DFT results

Formula	Symmetry	System	Theory	Remark	Result
Mg3Y3PtCu2	P-62m, #189	P = 2 GPa	hybrid DFT (HSE06)	-	electronic density of states near the Fermi level (within about 0.2 eV) 0.750 states/eV per atom
Ag4Cu3Al	I4/mmm	+3.6% uniaxial strain along [001]	hybrid DFT (HSE06)	-	electronic density of states near the Fermi level (within about 0.2 eV) 0.209 states/eV per atom
RhCo6Pt	P-6m2, #187	-	HISS	-	electronic density of states near the Fermi level (within about 0.2 eV) 0.220 states/eV per atom; spin polarisation near the Fermi level -15.19 %; largest atomic spin magnetic moment 2.182 μB
CeRhIn	P-62m, #189	(0001) biaxial strain, ε = +0.75%	DFT-PBEsol	-	electronic density of states near the Fermi level (within about 0.2 eV) 1.555 states/eV per atom; total energy per atom referenced to zero strain 0.366 meV/atom; average in-plane normal stress (+ tensile, − compressive) 0.697 GPa
Li2LuMnSe4	P2/m	-	DFT-PBEsol	-	electronic density of states near the Fermi level (within about 0.2 eV) 0.227 states/eV per atom; spin polarisation near the Fermi level 99.70 %; largest atomic spin magnetic moment 3.661 μB
Tl2Sc2Bi2S	I4/mmm	-	DFT (LDA)	-	electronic density of states near the Fermi level (within about 0.2 eV) 0.247 states/eV per atom
TaSe2	R-3m, #166	(0001) biaxial strain, ε = +1.6%	rev-vdW-DF2	-	electronic density of states near the Fermi level (within about 0.2 eV) 0.586 states/eV per atom; avg. Fermi velocity vF 4.607 10⁵ m/s; total energy per atom referenced to zero strain 4.605 meV/atom; average in-plane normal stress (+ tensile, − compressive) 2.149 GPa
Cr6IrRh	Pm-3, #200	-	SCAN	-	electronic density of states near the Fermi level (within about 0.2 eV) 1.344 states/eV per atom
BaPt2P	I41/amd, #141	+4.5% biaxial (110) strain at constant perpendicular cell length	DFT-PBEsol	-	electronic density of states near the Fermi level (within about 0.2 eV) 0.357 states/eV per atom; total energy per atom referenced to zero strain 66.39 meV/atom; average in-plane normal stress (+ tensile, − compressive) 8.254 GPa
VMo2S4	C2/m, #12	[001] axis strained uniaxially by +2.4%	DFT (r2SCAN)	-	electronic density of states near the Fermi level (within about 0.2 eV) 0.324 states/eV per atom; spin polarisation near the Fermi level 29.84 %; largest atomic spin magnetic moment 1.921 μB
RuOCl2	Immm, #71	P = 6 GPa	HSE06+D3(BJ)	-	electronic density of states near the Fermi level (within about 0.2 eV) 0.185 states/eV per atom; avg. Fermi velocity vF 9.379 10⁵ m/s
Ti4GaSiC2	P-6m2, #187	-	DFT (r2SCAN)	-	electronic density of states near the Fermi level (within about 0.2 eV) 0.344 states/eV per atom
ZrTaCrC	P-6m2, #187	-	DFT (LDA)	-	electronic density of states near the Fermi level (within about 0.2 eV) 1.171 states/eV per atom; spin polarisation near the Fermi level -4.60 %; largest atomic spin magnetic moment 0.500 μB
BaPt2B2	I4/mmm	-	DFT-PBEsol	-	electronic density of states near the Fermi level (within about 0.2 eV) 0.279 states/eV per atom
Mn2Co5Pt	P4mm	+3% biaxial strain in the (110) plane, other dimensions held	DFT (r2SCAN)	-	electronic density of states near the Fermi level (within about 0.2 eV) 0.687 states/eV per atom; spin polarisation near the Fermi level -57.66 %; largest atomic spin magnetic moment 3.775 μB
Ge2SSe3	Pm, #6	-	rev-vdW-DF2	-	electronic density of states near the Fermi level (within about 0.2 eV) 0.285 states/eV per atom
BiVO3	R3c, #161	-	WC	-	electronic density of states near the Fermi level (within about 0.2 eV) 0.651 states/eV per atom; spin polarisation near the Fermi level 100 %; largest atomic spin magnetic moment 1.745 μB
La2Ru3CoAl4	P-4m2, #115	at the lattice parameters of La2Ru3CoGa4	DFT-PBEsol	-	electronic density of states near the Fermi level (within about 0.2 eV) 0.490 states/eV per atom
Ti3Ga	Cmcm	on the lattice of Ti3Pb	DFT (LDA)	doubtful: the average over energy may be far from the value at the Fermi level itself, and can even change the other way	electronic density of states near the Fermi level (within about 0.2 eV) 1.066 states/eV per atom
Ti4W5	P-3m1, #164	-	optB88-vdW	-	electronic density of states near the Fermi level (within about 0.2 eV) 1.267 states/eV per atom
Ti3Cu2Al4	C2/m	-	GAM	-	electronic density of states near the Fermi level (within about 0.2 eV) 0.591 states/eV per atom
GdCoAl5	P4/mmm, #123	-	DFT (r2SCAN)	-	electronic density of states near the Fermi level (within about 0.2 eV) 0.260 states/eV per atom; spin polarisation near the Fermi level -0.58 %; largest atomic spin magnetic moment 6.828 μB
LaPtNiIn2	P4/nmm, #129	at the lattice parameters of LaPtPdIn2	DFT-PBEsol	doubtful	electronic density of states near the Fermi level (within about 0.2 eV) 0.723 states/eV per atom
ScNi3Si2	P6/mmm, #191	-	DFT (r2SCAN)	-	electronic density of states near the Fermi level (within about 0.2 eV) 0.713 states/eV per atom
Ag2MoBr6	R-3, #148	[11-20] axis strained uniaxially by +1%	BEEF-vdW	-	electronic density of states near the Fermi level (within about 0.2 eV) 0.546 states/eV per atom; spin polarisation near the Fermi level 98.79 %; largest atomic spin magnetic moment 1.930 μB
Y2Cu2Se	P-6m2, #187	-	hybrid DFT (HSE06)	-	electronic density of states near the Fermi level (within about 0.2 eV) 0.406 states/eV per atom
HfTi5C4	P3m1	at 12 GPa	r²SCAN+SOC	-	electronic density of states near the Fermi level (within about 0.2 eV) 0.292 states/eV per atom
Fe6CoPt2Ni	P4mm, #99	P = 7.5 GPa	DFT (r2SCAN)	-	electronic density of states near the Fermi level (within about 0.2 eV) 0.608 states/eV per atom; spin polarisation near the Fermi level -57.89 %; largest atomic spin magnetic moment 3.246 μB
rutile IrO2	-	-	TM	-	electronic density of states near the Fermi level (within about 0.2 eV) 0.499 states/eV per atom
Sn4GeSi3	P3m1, #156	-	DFT (r2SCAN)	-	electronic density of states near the Fermi level (within about 0.2 eV) 0.221 states/eV per atom
Nb3Mo3PbGe	R3	+3% uniaxial strain along [0001]	DFT-PBEsol	-	electronic density of states near the Fermi level (within about 0.2 eV) 0.445 states/eV per atom; total energy per atom referenced to zero strain 9.920 meV/atom; axial stress under uniaxial loading (tensile positive) 6.259 GPa
BaLaPd2P2	P-3m1, #164	(0001) biaxial strain, ε = -3.6%	hybrid DFT (HSE06)	-	electronic density of states near the Fermi level (within about 0.2 eV) 0.191 states/eV per atom